First-principles data

We ran r2SCAN+rVV10 on ZnAuF7 [Pmma] and found that its V/N is 13.9 Å³ per atom.